{"formula": "(1̄11)-oriented monoclinic HfO₂ after surface hydroxylation (2.3 × 10¹⁴ terminal and 2.3 × 10¹⁴ bridging OH groups/cm²)", "case": "surface Hf atom (bonded to 6 O, and to N of the adsorbate; 1.5 Å below the adsorbate-free surface's top heavy atom; one of 2 alike) beside intact adsorbed SiH2(NHtBu)2, coverage 0.76 per nm²", "xc": "r2SCAN+rVV10", "shortest Hf–O bond length [Å]": 2.00, "maximum Hf–O bond length [Å]": 2.27, "length of the Hf-N bond to the adsorbed species [Å]": 2.27}